First-principles data

Ni2Pd5 in C2/m by EAM (force field) => volume per atom 13.9 Å^3/atom
Hg3Zn2Se5 in Cm by DFT (r2SCAN) => unit-cell parameter a 14.02 Å, cell length b 4.204 Å, unit cell dimension c 10.36 Å, calculated density 7.031 g/cc, nearest-neighbor distance averaged over all atoms 2.519 Å, angle β between the conventional lattice vectors a and c 119.3 deg
GdNi₂P₂ in I4/mmm, #139, under uniaxial strain of -1.6% in the [100] direction by DFT-PBEsol => net spin moment 1.38 μB/atom
CsCdCoH₆ in P312, #149, at 12 gigapascals by DFT (LDA) => theoretical minimum vertical band gap 1.645 eV